According to r2SCAN with independent particles and HSE06's gap, at long wavelengths, LaTiO₂N (I2₁2₁2₁, No. 24) (gap: HSE06, wavelength: 589, thickness: 500) has an independent-particle refractive index in the long-wavelength limit of 2.66 and an IPA birefringence Δn(0) in the static limit of 0.374.
According to r2SCAN meta-GGA, MnPtAl (P6₃/mmc, No. 194) has an incompressibility of 153 GPa.
At the r2SCAN meta-GGA level, Mg4Cd2SeS5 (P3m1) shows a ΔHf of -1.35 eV atom⁻¹.
At the r2SCAN+rVV10 level, Sr₃BiN (P6₃/mmc, No. 194) shows a theoretical density of 5.55 g/cm3 and a cohesive energy Ec of 3.73 eV atom⁻¹.